First-principles data

* amorphous In-Ga-Zn-O (In:Ga:Zn = 4:1:1), O atom (of those within 4 Å) whose 1s level changes most at an O vacancy (charge +2): r2SCAN with a full core hole (remark: such values missed their lab check; a learned potential made the glass; some sites include a lasting rearrangement of the glass) scatter (1σ) of the shift of the centroid of the O K-edge absorption (over 31 sites) 0.27 eV, shift of the centroid of the O K-edge absorption (relative to the same atom without the defect, mean over the 5 sites where it's bonded to 2 In and 1 Ga) -0.13 eV, shift of the centroid of the O K-edge absorption (relative to the same atom without the defect, mean over the 4 sites where it's bonded to 2 In, 1 Ga and 1 Zn) -0.21 eV, shift of the centroid of the O K-edge absorption (relative to the same atom without the defect, mean over the 5 sites where it's bonded to 3 In) -0.14 eV, shift of the centroid of the O K-edge absorption (relative to the same atom without the defect, mean over the 6 sites where it's bonded to 4 In) -0.19 eV, shift of the centroid of the O K-edge absorption (relative to the same atom without the defect, mean over the 4 sites where it's bonded to 1 In, 1 Ga and 1 Zn) 0.18 eV
* Co (space group P63/mmc, no. 194), phosphorus in an interstitial position, ferromagnetic, most stable site, P next to 8 Co, P taken from P2 gas: r2SCAN on rescaled RPBE geometries (remark: not checked against measurements; this functional tends to overestimate metals' moments) solution energy (without zero-point energy) 1.28 eV, solution energy (with zero-point energy from RPBE) 1.33 eV
* the gas-phase insertion NbH3Cp2 + SiF2 → NbH2(SiHF2)Cp2: transition-state theory with Eckart tunneling on r2SCAN-D4//ωB97X-D3(BJ) (remark: the same calculation in ωB97M-V missed its lab check on rates; overstated, as the saddle lies below the reactants; may be far slower at low pressure) log10 of the rate constant in cm³ molecule⁻¹ s⁻¹ (100 °C, high-pressure limit) -11.5, log10 of the rate constant in cm³ molecule⁻¹ s⁻¹ (200 °C, high-pressure limit) -12.2, log10 of the rate constant in cm³ molecule⁻¹ s⁻¹ (300 °C, high-pressure limit) -12.7, log10 of the rate constant in cm³ molecule⁻¹ s⁻¹ (400 °C, high-pressure limit) -13.0
* amorphous In-Ga-Zn-O (In:Ga:Zn = 3:2:1), In atom (neighbours O at 2.13, 2.15, 2.16, 2.17, 2.18 and 2.42 Å; nearest metal Ga at 2.86 Å; 5.12 Å from the defect) at an O vacancy with one H 3.4 Å away (charge 0; as H on metal; the missing O was bonded to 1 Ga and 3 Zn; the metals nearest to the vacant site are Zn at 1.7 Å, Ga at 1.8 Å, Zn at 2.0 Å, In at 3.2 Å and Ga at 3.5 Å): LAK on r2SCAN geometries (remark: a learned potential made the glass; this form is never the stable one in HSE06) net s spin on the atom (in its PAW sphere) 0.002 electrons, net p spin on the atom (in its PAW sphere) 0.003 electrons, net d spin on the atom (in its PAW sphere) 0.002 electrons
* fluorite CaF2, gold replacing calcium: DD-RSH-CAM (remark: this method missed its lab check on levels) zero phonon line (hole capture at charge -1) 6.82 eV, relaxation energy (hole capture at charge -1) 2.47 eV, mean phonon energy (hole capture at charge -1) 37 meV, lower bound on the Huang Rhys factor (hole capture at charge -1) 66.3, classical barrier to nonradiative capture (hole capture at charge -1) 1.91 eV, emission peak if radiative (hole capture at charge -1) 4.35 eV
* CoAl (space group Pm-3m, no. 221), under a constant hydrostatic pressure of 4 GPa, in tension along [100], other stresses relaxed, stress and strain counted from the hydrostatic state: r²SCAN (remark: run without spin, though a magnetic state lies lower at the highest stress) volume change (at 15% tensile strain) 5.3 %, volume change (at 17.5% tensile strain) 5.9 %, volume change (at 20% tensile strain) 6.5 %, volume change (at 22.5% tensile strain) 7.0 %, volume change (at 25% tensile strain) 7.8 %
* bare AlN(10-10) surface, Pt atom (bonded to 3 C, and to 2 N of the surface) of adsorbed Pt(MeCp)Me3 (with a ligand detached from its metal), coverage 1.08 per nm²: r2SCAN+rVV10 (remark: partly dissociated, with a bond stretched by over 18%) shortest bond length Pt-C 2.05 Å, longest bond length Pt-C 2.07 Å, shortest bond length Pt-N (to the surface) 2.33 Å, longest bond length Pt-N (to the surface) 2.39 Å, height above the adsorbate-free surface's top heavy atom 1.9 Å
* bare, distorted (100) surface of cubic TaN, C atom (in C12H30N4W; bonded to 3 H and N; one of 4 alike) of reacted W(NtBu)2(NMe2)2 (split into C10H24N3W (on N and Ta) and C2H6N (on Ta)), coverage 0.65 per nm²: r2SCAN+rVV10 (remark: the thin slab distorts; the surface is metastable, as it has a lower form; other products may be lower) shortest bond length C-H 1.09 Å, longest bond length C-H 1.11 Å, bond length C-N 1.46 Å, height above the adsorbate-free surface's top heavy atom 2.2 Å
* the reaction NiCp(NO)* → Ni(NO)* + (Cp)* on Al/Ni-terminated NiAl(110) precovered with 22.4 Ni per nm², 0.94 nm² cell: optB88-vdW//rev-vdW-DF2 (remark: the same calculation in rev-vdW-DF2 missed its lab check on clean surfaces' barriers; the surface itself rearranges; the layer rearranges into a higher form than its reference, and a lower one may exist; an adsorbed state may be short-lived; only an estimate, as no saddle converged) activation barrier from the adsorbed reactant 0.45 eV
* OSG (SiCOH) with one methyl group per three Si atoms (modeled as Si30C10O55H30), reaction Si-O + HBr → Si-Br + H-O of one molecule with one Si-O bond, at one 1.63 Å bond picked for a low product, with the attacked Si bonded to 3 O and 1 C, and the leaving O to 2 Si at an angle of 151° to the bond: r2SCAN+rVV10 (remark: this method missed its lab check on reaction energies; the glass is a bond-switching model) free energy of reaction (each gas at 1 bar, 25 °C) 0.23 eV, free energy of reaction (each gas at 1 bar, 400 °C) 0.78 eV, free energy of reaction (each gas at 1 bar, 900 °C) 1.48 eV
* N2H4 on hydroxylated β-phase Ga2O3(010), 5.8 terminal and 5.8 bridging OH per nm², coverage 0.73 per nm², intact: r2SCAN+rVV10 net Bader charge on the adsorbate 0.12 e, vacuum level shift on adsorption -0.25 eV
* O vacancy with added N near the amorphous HfO2/amorphous InGa3Zn2O8 interface, 1.4 Å into the amorphous InGa3Zn2O8 from interface 1: HISS (remark: one site in one model; shallow levels aren't counted; the passivant doesn't stay bonded at the defect; the defect moves or rebonds away from this site; a nearby site is lower; a lower state of another sort isn't counted; includes a wider rearrangement of the stack; a more oxidized form may be more stable; its depth differs with its charge) stable charge with the Fermi level at the VBM of amorphous InGa3Zn2O8 5 e, stable charge with the Fermi level at the CBM of amorphous InGa3Zn2O8 -1 e
* Si-terminated HfSi(210) (lattice constants b < c < a) with adsorbed SiCl2: detailed balance with unit sticking on RPBE//rev-vdW-DF2 (remark: the same calculation in rev-vdW-DF2 missed its lab check on binding energies) log10 of the desorption rate constant in s⁻¹ (200 °C) -0.1, log10 of the desorption rate constant in s⁻¹ (300 °C) 2.8, log10 of the desorption rate constant in s⁻¹ (400 °C) 4.8
* MoCl5 adsorbed on bare monoclinic HfO2(001), coverage 0.95 per nm², intact: r2SCAN+rVV10 (remark: the surface is metastable, as it has a lower form) shortest bond from adsorbate Cl to surface Hf 2.75 Å, shortest bond from adsorbate Mo to surface O 1.78 Å, largest change in Mo-Cl bond length on adsorption 0.266 Å
* Ti2N (space group P42/mnm, no. 136), boron trapped by the titanium vacancy, B next to 1 N, including the vacancy's formation, B taken from α-rhombohedral B, removed Ti referred to the pure element: RPBE on rescaled r2SCAN geometries (remark: not checked against measurements) solution energy (without zero-point energy) 3.86 eV
* AlH3(N(CH3)3) adsorbed on Rh(111) precovered with 2.5 Me-amd per nm², 1.57 nm² cell, Me-amd: N,N'-dimethylacetamidinate: RPBE//rev-vdW-DF2 (remark: the same calculation in rev-vdW-DF2 missed its lab check on clean surfaces; it may split as it lands) adsorption energy (negative if bound) -0.99 eV